{"formula": "ordered Sn0.5Ge0.5Te", "sg": "R3m, rhombohedral", "xc": "HSE06 with spin-orbit coupling", "share of the conduction edge's spins on one axis in HSE06 [%]": 51, "spin splitting at the conduction edge in HSE06 [meV]": 89, "band gap with spin-orbit coupling in HSE06 [eV]": 0.40, "spin splitting at the valence edge in HSE06 [meV]": 124, "linear coefficient of the conduction edge's spin splitting in HSE06 [eV Å]": 2.01, "overall share of the conduction edge's spins on one axis in HSE06 [%]": 37}
{"formula": "Bi2WO6", "sg": "Pca21", "xc": "HSE06 with spin-orbit coupling", "share of the conduction edge's spins on one axis in HSE06 [%]": 99, "spin splitting at the conduction edge in HSE06 [meV]": 183, "band gap with spin-orbit coupling in HSE06 [eV]": 3.31, "spin splitting at the valence edge in HSE06 [meV]": 7, "linear coefficient of the valence edge's spin splitting in HSE06 [eV Å]": 0.03, "linear coefficient of the conduction edge's spin splitting in HSE06 [eV Å]": 0.65}
{"formula": "BiTlO2", "sg": "R3m, rhombohedral", "xc": "HSE06 with spin-orbit coupling", "share of the conduction edge's spins on one axis in HSE06 [%]": 95, "spin splitting at the conduction edge in HSE06 [meV]": 32, "band gap with spin-orbit coupling in HSE06 [eV]": 0.28, "share of the valence edge's spins on one axis in HSE06 [%]": 96, "spin splitting at the valence edge in HSE06 [meV]": 40, "linear coefficient of the valence edge's spin splitting in HSE06 [eV Å]": 1.50}
{"formula": "BiCO3", "sg": "R3m, rhombohedral", "xc": "HSE06 with spin-orbit coupling", "share of the conduction edge's spins on one axis in HSE06 [%]": 60, "spin splitting at the conduction edge in HSE06 [meV]": 102, "band gap with spin-orbit coupling in HSE06 [eV]": 2.27, "share of the valence edge's spins on one axis in HSE06 [%]": 99, "spin splitting at the valence edge in HSE06 [meV]": 87, "linear coefficient of the valence edge's spin splitting in HSE06 [eV Å]": 0.38}
{"formula": "BiLaTe3", "sg": "R3m, rhombohedral", "xc": "HSE06 with spin-orbit coupling", "share of the conduction edge's spins on one axis in HSE06 [%]": 50, "spin splitting at the conduction edge in HSE06 [meV]": 344, "band gap with spin-orbit coupling in HSE06 [eV]": 0.12, "share of the valence edge's spins on one axis in HSE06 [%]": 50, "spin splitting at the valence edge in HSE06 [meV]": 193, "linear coefficient of the valence edge's spin splitting in HSE06 [eV Å]": 2.54}
{"formula": "PbC2N2H7I2Br", "sg": "P1, triclinic", "xc": "HSE06 with spin-orbit coupling", "share of the conduction edge's spins on one axis in HSE06 [%]": 60, "spin splitting at the conduction edge in HSE06 [meV]": 141, "split-off energy of the conduction edge in HSE06 [eV]": 1.571, "band gap with spin-orbit coupling in HSE06 [eV]": 1.17, "share of the valence edge's spins on one axis in HSE06 [%]": 56, "spin splitting at the valence edge in HSE06 [meV]": 18}
{"formula": "BiAsTeSeS", "sg": "R3m, rhombohedral", "xc": "HSE06 with spin-orbit coupling", "share of the conduction edge's spins on one axis in HSE06 [%]": 50, "spin splitting at the conduction edge in HSE06 [meV]": 201, "band gap with spin-orbit coupling in HSE06 [eV]": 0.22, "spin splitting at the valence edge in HSE06 [meV]": 93, "linear coefficient of the conduction edge's spin splitting in HSE06 [eV Å]": 3.36, "overall share of the conduction edge's spins on one axis in HSE06 [%]": 50}
{"formula": "rubidium lead fluoride", "sg": "R3c, rhombohedral", "xc": "HSE06 with spin-orbit coupling", "share of the conduction edge's spins on one axis in HSE06 [%]": 50, "spin splitting at the conduction edge in HSE06 [meV]": 385, "band gap with spin-orbit coupling in HSE06 [eV]": 4.61, "share of the valence edge's spins on one axis in HSE06 [%]": 50, "spin splitting at the valence edge in HSE06 [meV]": 25, "linear coefficient of the valence edge's spin splitting in HSE06 [eV Å]": 0.31}